* CrNb3O8 in Immm, no. 71: SevenNet-l3i5 (machine-learned potential) VRH shear modulus G 63.03 GPa, VRH Young's modulus 169.4 GPa
* manganous sulfide in R-3m, no. 166: r²SCAN VRH shear modulus G 47.01 GPa, VRH Young's modulus 118.6 GPa, elastic tensor component C11 147.5 GPa, elastic tensor component C12 49.93 GPa, elastic tensor component C13 51.83 GPa, elastic tensor component C33 142.9 GPa
* HfN3TiZr in P3m1, no. 156: PET-MAD-S 1.6 (machine-learned potential) VRH shear modulus G 140.6 GPa, VRH Young's modulus 348.2 GPa, elastic tensor component C11 391.8 GPa, elastic tensor component C12 112.5 GPa, elastic tensor component C13 154.7 GPa, elastic tensor component C33 372.3 GPa
* CoIrRuTa in Pmmm, no. 47: MACE-MPA-0 (machine-learned potential) VRH shear modulus G 145.3 GPa, VRH Young's modulus 375.1 GPa, Hill-averaged Poisson ratio 0.290, speed of sound (longitudinal, polycrystalline) 5.601 km s⁻¹, S-wave velocity of the polycrystalline material 3.045 km s⁻¹, Debye temperature from elastic constants 418.4 K
* GeNi3PdSi3 in Pm, no. 6: SevenNet-l3i5 (machine-learned potential) VRH shear modulus G 40.74 GPa, VRH Young's modulus 112.4 GPa
* Co2MgO3 in P3m1, no. 156: rigid-ion Morse (force field) (remark: not the ground state) VRH shear modulus G 31.98 GPa, VRH Young's modulus 88.06 GPa, elastic tensor component C11 183.4 GPa, elastic tensor component C12 95.01 GPa, elastic tensor component C13 78.91 GPa, elastic tensor component C33 199.7 GPa
* FeGe2Pt in P21, no. 4: PET-OMat-S (machine-learned potential) VRH shear modulus G 39.65 GPa, VRH Young's modulus 106.8 GPa
* N7Ti3Zr4 in C2/m, no. 12: MACE-MPA-0 (machine-learned potential) VRH shear modulus G 127.2 GPa, VRH Young's modulus 326.3 GPa